DFT results

We ran r2SCAN on La2Ni4ZnGe3 (lanthanum nickel zinc germanide) in P-4m2, no. 115 (on the lattice of La2Rh4ZnGe3) and found that its DOS within ~0.2 eV of E_F is 0.706 states/eV per atom. We ran r2SCAN on the Hf-Ru-Au compound Hf3Ru2Au in P4/mmm, no. 123 and found that its DOS within ~0.2 eV of E_F is 0.442 states/eV per atom. When the Ca-Ba compound CaBa3 in Fm-3m, no. 225 is calculated with r2SCAN, the DOS within ~0.2 eV of E_F is 1.589 states/eV per atom, the Fermi velocity averaged over the Fermi surface is 2.068 10⁵ m/s, the shear modulus (VRH average) is 6.00 GPa, the polycrystalline Young's modulus (Hill) is 14.88 GPa, the second-order elastic constant C11 is 13.02 GPa and the second-order elastic constant C12 is 7.79 GPa. We ran HSE03+SOC on the Ti-V-Ga compound TiV6Ga in Amm2, no. 38 (on the lattice of TiNb6Ga) and found that its DOS within ~0.2 eV of E_F is 1.090 states/eV per atom. We ran PBEsol+SOC on the Y-La-Al compound YLaAl4 in F-43m, no. 216 and found that its DOS within ~0.2 eV of E_F is 0.703 states/eV per atom. We ran HISS on TaAgCu4 in F-43m and found that its DOS within ~0.2 eV of E_F is 0.180 states/eV per atom. We ran TM on the Hf-Rh-Au compound Hf2RhAu3 in P4mm, no. 99 (-1% uniaxial strain along [110]) and found that its DOS within ~0.2 eV of E_F is 0.482 states/eV per atom, its E(ε) − E(0) is 1.657 meV per atom and its uniaxial stress (tension positive) is -2.891 GPa. We ran SG4 on Re3Si4 (rhenium silicide) in I4/mmm, no. 139 (at 16 GPa) and found that its DOS within ~0.2 eV of E_F is 0.363 states/eV per atom. We ran r²SCAN-L on the Y-Ti-Ir-Zn compound YTiIrZn in F-43m, no. 216 and found that its DOS within ~0.2 eV of E_F is 0.742 states/eV per atom and its Fermi velocity averaged over the Fermi surface is 2.738 10⁵ m/s. We ran r²SCAN-L on HgSbP in Cm, no. 8 (+1.6% uniaxial strain along [010], other dimensions held) and found that its DOS within ~0.2 eV of E_F is 0.074 states/eV per atom. When the Ca-Ag-Zn compound Ca2AgZn in P4/mmm, no. 123 is calculated with HSEsol, the DOS within ~0.2 eV of E_F is 0.609 states/eV per atom. When HfZrB2 (hafnium zirconium boride) in P4/mmm, no. 123 (on the lattice of HfZrC2) is calculated with r2SCAN, the DOS within ~0.2 eV of E_F is 0.472 states/eV per atom and the Fermi velocity averaged over the Fermi surface is 7.482 10⁵ m/s.